DFT results

Calculations on Zn on Al's site in GaAlSb2 (P-4m2) (an ordered alloy) with HSE06 yield a d_min(Zn–Sb), q = -1 of 2.62 Å and a Zn dopant offset from the lattice site at q = -1 of 0.01 Å.

Calculations on WS2 (6L, AbA-BcB-AbA-BcB-CaC-BcB) (sites labeled bottom to top, uppercase for anions and lowercase for cations) with r²SCAN+rVV10 (remark: not checked against measurements) yield a zone-center VBM energy with the top-side vacuum level set to zero of -5.305 eV, a fraction of the VBM state localized on layer 1 from the bottom of 1 %, a fraction of the VBM state localized on layer 2 from the bottom of 8 %, a fraction of the VBM state localized on layer 3 from the bottom of 18 %, a fraction of the VBM state localized on layer 4 from the bottom of 33 % and a fraction of the VBM state localized on layer 5 from the bottom of 32 %.

With PBEsol on r²SCAN geometries, we obtain for Zn migration by the vacancy mechanism in VN (P-6m2) (on N's site, paired with a vacancy of N) (remark: not checked against measurements; a structure wasn't relaxed in its final electronic state) a solute–vacancy binding enthalpy at 0 K (positive when the pair is bound) of 0.42 eV.

Calculations on the reaction Rh(EtCp)(chd)(g) + 69/2 O3(g) → Rh(s) + 13 CO2(g) + 69/2 O2(g) + 17/2 H2O(g) (chd: 1,3-cyclohexadiene) with ωB97M(2) with measured sublimation enthalpies (remark: the same calculation in ωB97M-V missed its lab check) yield a ΔH(298 K) of reaction of -138.50 eV.

Calculations on a single Ni atom adsorbed at the B step edge (triangular microfacet) of Hf(0001) with RPBE (remark: the same calculation in r2SCAN+rVV10 missed its lab check on barriers) yield an E_a for hopping on the upper terrace of 0.214 eV, a step-descent barrier by exchange, from the upper step edge of 0.692 eV and an ESB for descent by exchange (descent transition state relative to terrace transition state) of 0.427 eV.

Calculations on the reaction Si-H* + SiH3Me → Si-SiH2Me* + H2 (ligand exchange on a hydrogen-ended surface) on Si(100)-(2×1):H (one H per dimer atom) (simulation box cross-sectional area: 1.18 nm2) with rev-vdW-DF2//r²SCAN+rVV10 (remark: not checked against measurements) yield a reactant E_ad (negative for exothermic adsorption) of -0.26 eV and an E(separated products) − E(separated reactants) of -0.28 eV.

With PBEsol on HSE06 geometries, we obtain for a Si dangling bond (backed by three C) with added SH (charge +1; spin moment 1 μB; 0.7 Å into the amorphous SiO2 from the interface at the Si face (0001) of 4H-SiC; nearest its centre are S at 0.8 Å, H at 1.3 Å and Si at 1.7 Å) in a stack of SiO2 on the polar faces of 4H-SiC (remark: atoms' shifts narrowly missed their lab check; one small model of the interface) a defect-induced Si 2p core-level binding-energy shift without final-state effects, for an individual atom 1.7 Å from the defect centre of 1.57 eV, a defect-induced chemical shift of the carbon 1s binding energy (initial state, one atom, lower-valued of 2 environments at 2.6 Å from the defect centre) of 0.69 eV, a defect-induced chemical shift of the carbon 1s binding energy (initial state, one atom, higher-valued of 2 environments at 2.6 Å from the defect centre) of 0.75 eV, a defect-induced chemical shift of the oxygen 1s binding energy (initial state, one atom, lower-valued of 2 environments at 2.6 Å from the defect centre) of 0.84 eV, a defect-induced chemical shift of the oxygen 1s binding energy (initial state, one atom, higher-valued of 2 environments at 2.6 Å from the defect centre) of 1.21 eV and a defect-induced O 1s core-level binding-energy shift without final-state effects, for an individual atom 2.8 Å from the defect centre of 0.74 eV.

With ωB97M-V//ωB97X-D3(BJ), we obtain for the pre-reactive complex of the abstraction RuH2(PF3)4 + H → RuH(PF3)4 + H2 in the gas phase (spin doublet) (remark: not checked against measurements) a ΔH(298 K) relative to separated reactants of -0.3 kJ mol⁻¹.

Calculations on an O atom (bonded to 1 In, 1 Ga and 1 Zn; 3.84 Å from the defect) at interstitial H (charge +1; as a hydroxyl; nearest metals Zn at 2.4 Å, Ga at 2.7 Å, Zn at 2.8 Å, Ga at 2.8 Å and Zn at 2.9 Å) in a-InGaZnO4 (low density, 5.53 g/cc) with LAK on r²SCAN geometries (remark: such values missed their lab check; a learned potential made the glass) yield a ¹⁷O C_Q of 5.31 MHz.

With HISS + one-dimensional multiphonon theory with HSE06 coupling, we obtain for Ru on Ge's site in rutile GeO2 (P42/mnm) (net spin 3 μB at charge +1 and 2 μB at charge 0) (remark: other routes probably dominate; such values missed their lab check badly, and real capture can be far faster) a direct multiphonon hole capture cross-section at 300 K, charge state 0 of 6.2e-23 cm².

Calculations on the reaction HCl* → Cl* + H* on Ru/Si-terminated CsCl-type RuSi(110) precovered with 8.2 Cl per nm² (slab area 0.97 × 10⁻¹⁴ cm² per cell) with RPBE//rev-vdW-DF2 (remark: the layer has a lower arrangement that the search missed; the surface itself rearranges; the layer rearranges into a higher form than its reference, and a lower one may exist; the search may have missed a lower arrangement of the layer; it binds differently on the clean surface) yield a transition-state energy relative to that on the clean surface, both referenced to the gas phase of 0.84 eV.

Calculations on RuH2(O)F2 + H2 → RuH3(O)F + HF (gas-phase protonolysis) with ωB97X-D3(BJ) (remark: a species has a lower, rearranged form) yield a ΔS_r(T = 298 K, P = 1 bar) of 23.0 J/(mol K) and a ZPE contribution to the enthalpy of reaction of 11.9 kJ mol⁻¹.

Calculations on a free-standing 0.63 nm diameter [110] nanowire of Ru2Al3 (#139) (modeled as a periodic Al6Ru4 cell of 10 atoms) with RPBE on rescaled r²SCAN geometries yield a DOS at E_F of 0.849 states/(eV atom).

Calculations on the elementary step SiH2I2(ads) → SiHI2(ads) + H(ads) on Ni-terminated δ-Ni2Si(100) (cell axes b < a < c) at Ni precoverage of 22.9 nm⁻² (slab area 1.05 × 10⁻¹⁴ cm² per cell) with harmonic transition-state theory on r²SCAN+rVV10//rev-vdW-DF2 (remark: the same calculation in rev-vdW-DF2 missed its lab check on clean surfaces' barriers; may include the slab's own magnetism; an adsorbed state may be short-lived; the saddle is mainly another motion than the bond's breaking; further bonds break past the saddle) yield a log10 of the reverse rate constant in s⁻¹ at 300 °C, per site at unit coverages of -5.0.

With r²SCAN+rVV10, we obtain for the reaction Zr-O + H2S → Zr-SH + H-O of one molecule with one Zr-O bond in ZrO2 in the amorphous state (for one representative 2.18 Å Zr–O bond, attacked Zr coordinated by 7 O, leaving O by 3 Zr, at 102° and 103° to the breaking bond) (remark: this method missed its lab check on reaction energies; a learned potential made the glass; other bonds change too; the search is unsure in glasses with a metal; the attacked bond doesn't fully break) an energy of reaction from the separated gas molecule and glass, negative when energetically favored of 1.68 eV.

With HSE06, we obtain for La on Mo's site in 3R-MoS2 (R3m) (remark: may be too deep; less sure for a partly filled d or f shell; a charge may not be stable; not checked against measurements) a (2-/3-) level's depth below the conduction band minimum of 0.24 eV.